Crystal, Symmetry, Theory, Result
Ir6MnCr, P4/mmm, r²SCAN, wavelength of the dip in reflectivity 690 nm; reflectance at the dip 60 %
KU(PO4)2, R-3, r²SCAN+U, computed direct gap E_g^dir 2.71 eV; computed band gap in the presence of spin-orbit coupling 2.38 eV
HfTa6Mo2, C2/m, r²SCAN, elastic stiffness C44 57.5 GPa; elastic stiffness C55 77.6 GPa; elastic stiffness C66 71.8 GPa; elastic stiffness C15 -1.6 GPa; elastic stiffness C25 0.2 GPa; elastic stiffness C35 -5.3 GPa
Pd8Fe2Sb, C2/m, r²SCAN, "plasma frequency 3.79 eV; Fermi velocity v_F (rms) 4.03 ×10⁵ m/s; product of electrical resistivity ρ and carrier mean free path λ 16.7 ×10⁻¹⁶ Ω m²; ħω_p,min 3.46 eV; max. plasma freq. 4.16 eV; ρ × λ (best axis) 14.7 ×10⁻¹⁶ Ω m²"
Os4Sr7O19, C2/m, r²SCAN, DOS at E_F 0.28 per eV per atom
V6AgO15, P-1, r²SCAN+U, E_f -2.19 eV atom⁻¹
K2RuO5H2, P2_12_12_1, r²SCAN shifted to the HSE06 gap, direct absorption onset at α = 1 μm⁻¹ 3.08 eV; computed optical absorption onset relative to E_g 0.04 eV; direct absorption onset at α = 10 μm⁻¹ 4.22 eV; direct absorption coefficient at 589 nm 0.00 per μm; ideal PCE at 0.5 μm absorber thickness (direct transitions only) 1.8 %
Sr3BiMn2Ti2O12, C2/m, r²SCAN+U, energy separation to the next valence band of the same spin 0.92 eV
Ag5Cu2La4, P2/m, r²SCAN, rigidity modulus 13.2 GPa; Young modulus 36.7 GPa; Poisson's ratio ν 0.40; mass density 7.48 g/cm³; inverse volume compressibility 58.3 GPa; universal anisotropy index A^U 0.84
VTaLi2Se4, P-6m2, r²SCAN, electron occupation of the 5d subshell per tantalum atom 4.1; mean energy of the filled tantalum 5d states measured from the Fermi level -2.97 eV; electron occupation of the 3d subshell per vanadium atom 3.8; mean energy of the filled vanadium 3d states measured from the Fermi level -2.22 eV; electron occupation of the 4p subshell per selenium atom 4.7; mean energy of the filled selenium 4p states measured from the Fermi level -3.96 eV
AgIrSc2C, P4/mmm, r²SCAN, DOS at E_F 0.20 per eV per atom
AgSrBr2Cl, P2_1/m, r²SCAN+rVV10, computed direct gap E_g^dir 2.71 eV
AlCu4Mn, Cmmm, r²SCAN, computed VBM–CBM gap 0.00 eV
NiPbNa2Cl6, R3, r²SCAN+U+rVV10 shifted to the HSE06 gap, direct absorption onset at α = 1 μm⁻¹ 3.82 eV; computed optical absorption onset relative to E_g 0.04 eV; direct absorption onset at α = 10 μm⁻¹ 3.93 eV; direct absorption coefficient at 589 nm 0.00 per μm; ideal PCE at 0.5 μm absorber thickness (direct transitions only) 0.2 %
ordered AgTe0.5SeS0.5, Cmc2_1, r²SCAN+rVV10, EFG V_zz (S) 17.9 ×10²¹ V/m²; (V_xx − V_yy)/V_zz at the S site 0.14; S NQCC (absolute value) 30.0 MHz; highest S NQR frequency 15.1 MHz
Ba4GaSi3, Pmm2, r²SCAN, elastic stiffness C11 71.0 GPa; elastic stiffness C12 14.6 GPa; elastic stiffness C13 13.9 GPa; elastic stiffness C22 66.7 GPa; elastic stiffness C23 24.9 GPa; elastic stiffness C33 43.1 GPa
SnCeLi2Cl8, P-1, r²SCAN+rVV10 shifted to the HSE06 gap, "refractive index (589 nm, 3° from c) 0.19; refractive index at 589 nm in a direction 17° from the a axis 1.62; refractive index n at 34° from [010] (λ = 589 nm) 1.91"
Al2Ga2Zn5, Imma, r²SCAN, bulk resistivity times mean free path along the axis where the product is largest 11.7 ×10⁻¹⁶ Ω m²
Ca3Ti2Si3O12, Ia-3d, r²SCAN+U shifted to the HSE06 gap, direct absorption onset at α = 10 μm⁻¹ 6.19 eV; direct absorption coefficient at 589 nm 0.00 per μm; ideal PCE at 0.5 μm absorber thickness (direct transitions only) 0.4 %
In3Co2Sc3, Immm, r²SCAN, elastic stiffness C11 162 GPa; elastic stiffness C12 38.6 GPa; elastic stiffness C13 64.0 GPa; elastic stiffness C22 153 GPa; elastic stiffness C23 51.0 GPa; elastic stiffness C33 118 GPa
ordered Ba0.5Sr0.5Sn, Cmcm, r²SCAN, computed band gap in the presence of spin-orbit coupling 0.00 eV
RuFeTiGe, F-43m, HSE06, computed direct gap E_g^dir 1.49 eV; computed band gap in the presence of spin-orbit coupling 1.34 eV
TaPd3Au2, Cmmm, r²SCAN, ε_2^inter(3 eV) 25; ε_2^inter(5 eV) 6.2
Co2GeP, P21/c, r²SCAN, average Bader charge of Co 0.04 e; average Bader charge of Ge 0.22 e; average Bader charge of P -0.30 e
hexagonal perovskite Ru2LaBa3O9, -, r²SCAN, electron occupation of the 5p subshell per barium atom 5.9; barycentre of the filled part of the Ba 5p band referenced to the valence band edge E_v -12.30 eV; electron occupation of the 5d subshell per lanthanum atom 1.3; barycentre of the filled part of the La 5d band referenced to the valence band edge E_v -3.67 eV; electron occupation of the 4f subshell per lanthanum atom 0.3; barycentre of the filled part of the La 4f band referenced to the valence band edge E_v -2.76 eV
Y7LaO12, C2/c, r²SCAN + spin-orbit coupling, spin splitting of the valence band 0.00 meV; linear spin-splitting coefficient for holes 0.00 eV Å; magnitude of the conduction-band spin splitting 0.00 meV; conduction-band spin-splitting coefficient α 0.00 eV Å
Sc2YCaS4, P2/m, r²SCAN, Sc–S nearest-neighbor distance 2.64 Å; Y–S nearest-neighbor distance 2.75 Å; Ca–S nearest-neighbor distance 2.76 Å
Al3Pt2Ca2, C2/m, r²SCAN, bulk modulus K 81 GPa
TiGeO4, P21/c, r²SCAN + spin-orbit coupling, spin splitting of the valence band 0.00 meV; linear spin-splitting coefficient for holes 0.00 eV Å; magnitude of the conduction-band spin splitting 0.00 meV; conduction-band spin-splitting coefficient α 0.00 eV Å
Ca4AsPO, I4mm, r²SCAN shifted to the HSE06 gap, index of refraction at 589 nm for light polarized perpendicular to the c-axis 2.96; refractive index n in the crystallographic c direction at λ = 589 nm 2.74
VCuP2S6, P1, r²SCAN+rVV10, E_above_hull 18 meV per atom; cohesive energy E_c 3.99 eV atom⁻¹; mass density 3.07 g/cm³
Zn2Cu2Ni3, C2/m, r²SCAN, slope of ln(magnetic moment) vs. ln(volume) 5.08; inverse volume compressibility 168 GPa